Computed values

Pd6GaAl2 (P4_2/mnm) / r²SCAN / unscreened plasma energy of the conduction electrons 5.33 eV / minimum unscreened plasma energy over polarizations 4.77 eV / lowest volume plasmon energy Ep 15.11 eV / LSPR quality factor −ε′/ε″ (λ = 633 nm) 0.59 / solar absorptance of an opaque sample 32 % / visible light transmission (VLT) through a 10 nm film 35 %
TaNiRhZn (F-43m) / r²SCAN / real relative permittivity (n² − k²) at 633 nm 12 / imaginary permittivity ε″ at 633 nm 20
HfNbGa6 (P4/mmm) / r²SCAN / product of resistivity and electron mean free path along the least favourable axis 35.2 ×10⁻¹⁶ Ω m²
YPt2Si2 (P4/nmm) / r²SCAN / V/N 17.1 Å³ per atom
DyTmH2Cl4 (P-6m2) / r²SCAN+rVV10 / hole eff. mass (ab plane) 2.3 m₀ / hole effective mass along [001] 1.4 m₀
β-CsBiS2 / r²SCAN+rVV10 / calculated lowest direct energy gap with spin–orbit effects 1.87 eV [experiment: band gap = 1.43 eV (β, CsSbS2 type)]
Zn3Ga3Al (R-3) / r²SCAN / average Zn Bader charge -0.06 e / average Ga Bader charge -0.17 e / average Al Bader charge 0.70 e
ZrHg (P4/mmm) / r²SCAN / Zr–Hg nearest-neighbor distance 3.08 Å
Ag2Zn6Al (C2/c) / r²SCAN / distance between nearest zinc atoms 2.52 Å / Ag–Zn nearest-neighbor distance 2.64 Å / Zn–Al nearest-neighbor distance 2.67 Å
Ca4Ir7As6 (Im-3m) / r²SCAN / 3d-projected local density of states at the Fermi level per eV per calcium atom 0.21 / 5d-projected local density of states at the Fermi level per eV per iridium atom 0.64 / 4s-projected local density of states at the Fermi level per eV per arsenic atom 0.077 / 4p-projected local density of states at the Fermi level per eV per arsenic atom 0.23
Li4RhSnO6 (C2) / r²SCAN / total magnetic moment per atom 0.00 Bohr magnetons per atom
Cs3SiS3 (C2/m) / r²SCAN+rVV10 / average Cs Bader charge 0.79 e / average Si Bader charge 1.97 e / average S Bader charge -1.45 e
La2CoGaSb (P4/mmm) / r²SCAN+rVV10 / Ga 4s electron count per atom (filled states) 1.3 / occupied Ga 4s band center relative to the Fermi level -6.49 eV / Ga 4p electron count per atom (filled states) 1.9 / occupied Ga 4p band center relative to the Fermi level -2.48 eV / Sb 5s electron count per atom (filled states) 1.6 / occupied Sb 5s band center relative to the Fermi level -9.10 eV
Rb2PdH4 (P42/mnm) / GW (G₀W₀@r²SCAN) / calculated smallest valence-to-conduction band separation at the same k-point 5.50 eV / QP renormalization factor Z_VBM 0.77 / Z_CBM 0.83 / calculated band gap in the presence of spin-orbit coupling 5.46 eV / calculated lowest direct energy gap with spin–orbit effects 5.46 eV
Ca4PdCu3 (Pmm2) / r²SCAN / electric field gradient (EFG) Vzz at palladium nuclei 4.70 ×10²¹ V/m² / palladium electric field gradient (EFG) asymmetry parameter 0.68 / Pd NQCC (absolute value) 75.0 MHz / Pd NQR frequency ν_NQR (highest line) 20.9 MHz
Zr6RuAs2 (P-62m) / r²SCAN / product of resistivity and electron mean free path along the least favourable axis 21.7 ×10⁻¹⁶ Ω m²